At the GGA-PBEsol level, IrSi₂ (#225) shows a mean density of states in a window of roughly ±0.2 eV centred on EF of 0.345 states/eV per atom and a Fermi velocity averaged over the Fermi surface of 8.187 10⁵ m/s.
According to r²SCAN, Si₂GeSn (#115) (uniaxially strained by -2% along [001]) (remark: without LO-TO splitting) has a highest phonon wavenumber at q = 0 (without LO–TO splitting) of 385 cm⁻¹.